Calculated properties

Task: estimate the HISS result for the (W_Hf + Si_Hf) complex in monoclinic hafnium(IV) oxide in P21/c (net spin moment: 1 μB for charge +3, 0 μB for charge +2) (remark: the same atoms are lower as another defect; the host also self-traps holes; such values missed their lab check).
Answer: vertical absorption energy for exciting a valence band electron to the defect at charge +3 2.18 eV

Q: What does HISS give for Ga_Zr in baddeleyite (zirconium(IV) oxide) (N↑ − N↓ equivalent to 2 μB at q = +1 and 1 μB at q = 0, higher-lying local minimum at q = +1) (remark: the same atoms are lower as another defect; the host also self-traps holes; such values missed their lab check)?
A: The vertical absorption energy for exciting a valence band electron to the defect at charge +1 is 2.36 eV.

Q: What does hybrid DFT (HSE06) give for F on O's site in alpha-Al2O3 in R-3c (net spin 1 μB at charge 0 and 0 μB at charge -1) (remark: one charge is never the lowest (negative U); it has rearranged away from the named sites; such energies were too low in their lab check)?
A: The vertical excitation energy from the defect level to the CBM, initial charge state -1 is 3.80 eV and the vertical optical emission energy, defect to valence band, charge -1 before capture is 4.31 eV.

Q: What does DFT (r2SCAN) give for the (V_In + Zn_In) complex in cubic diindium trioxide (on In bonded to 6 O at 2.18 Å on average and In bonded to 6 O at 2.19 Å on average, magnetization 4 μB per cell at charge +2 and 3 μB per cell at charge +1) (remark: the same atoms are lower as another defect; the spin is unsure; one charge would lose its carrier to a band; the host also self-traps holes; such energies were too low in their lab check)?
A: The vertical absorption energy for exciting a valence band electron to the defect at charge +2 is 0.19 eV.